When SrCd2O3 (strontium cadmium oxide) (space group #71) is calculated with r2SCAN meta-GGA, the calculated direct gap Eg^dir is 1.14 eV.